We ran MS-B86bl on tetragonal La$_8$IrPt$_5$ in I$\bar{4}$, No. 82 (remark: doubtful: it includes the strain energy of another functional's geometry) and found that its formation energy is -0.94 eV/atom. When orthorhombic RbVO$_3$(010) in Pbcm, No. 57 (22.6 Å thick film) is calculated with BLYP (remark: doubtful: it includes the strain energy of another functional's geometry), the surface energy is 0.15 J/m2. We ran DFT (PBEsol) on a copper substitutional on silver in tetragonal LaAgMo$_2$O$_8$ in I$\bar{4}$, No. 82 (substitution level 1/4) and found that its substitution energy is 0.43 eV. We ran HSE06 hybrid DFT on tetragonal FePd$_2$Cu(110) in P4/mmm, No. 123 (5.8 Å thick film) and found that its computed band gap is 0.00 eV. We ran DFT-LDA on tetragonal Tm$_2$Au$_2$In in P4/mbm, No. 127 and found that its magnetic moment is 0.51 μB/atom. When a copper substitutional on hafnium in scheelite HfGeO$_4$ (substitution level 1/8) is calculated with r2SCAN meta-GGA, the lattice constant a is 4.842 Å, the lattice constant c is 10.58 Å, the mean distance from the doped site to its 8 nearest neighbours is 2.243 Å and the change in volume per atom is 0.028 %. We ran r2SCAN meta-GGA on monoclinic GaAlSTe$_2$ in Cc, No. 9 and found that its volume is 29.4 Å³/atom. We ran DFT (PBEsol) on tetragonal Mn$_4$FeNi$_5$ in P4/mmm, No. 123 and found that its formation energy is 0.06 eV/atom. When Co substituting for Sn in rock-salt SnSe in Fm-3m (1 in 16) is calculated with r²SCAN+rVV10 (remark: doubtful: the moment doesn't fit the electron count, so bands are partly filled on this k-mesh), the net spin moment of the cell is 2.365 μB and the largest spin moment on one atom is 2.016 μB. We ran DFT-LDA on the (100) surface of BaYb2NiO5 in Immm (5.5 Å film) and found that its magnetic moment is 0.21 μB/atom. When F substituting for O in Ba2IrZnO6 in Fm-3m (1 in 18) is calculated with HSE06 hybrid DFT (remark: not the ground state; doubtful: it includes the strain energy of another functional's geometry), the substitution energy is -1.68 eV. When a neutral native magnesium interstitial in orthorhombic Ca$_3$MgO$_4$ in Pmmm, No. 47 (relative to the pure elements, supercell of 32 atoms) is calculated with r2SCAN meta-GGA (remark: doubtful), the formation energy is 5.37 eV. We ran DFT (PBEsol) on a copper substitutional on palladium in B19 TiPd in Pmma, No. 51 (substitution level 1/16) and found that its density of states within about 0.4 eV of the Fermi level is 1.164 states/eV per atom. When orthorhombic ZrIrSi in Pnma, No. 62 is calculated with SCAN+rVV10, the density of states within about 0.4 eV of the Fermi level is 0.497 states/eV per atom. When triclinic Ti$_2$TaSi$_5$Ge in P1, No. 1 is calculated with r²SCAN+D3(BJ), the computed band gap is 0.00 eV. When hexagonal FeAl$_6$Ge$_2$(10$\bar{1}$0) in P$\bar{6}$2m, No. 189 (11.7 Å thick film) is calculated with r²SCAN+rVV10, the work function is 3.93 eV.